DFT results

r²SCAN+rVV10 predicts that BaBi₂Rh in Cmcm has a width of hyperbolic range of 0.00 eV and a mean interband ε2 from 800 to 2500 nm of 27.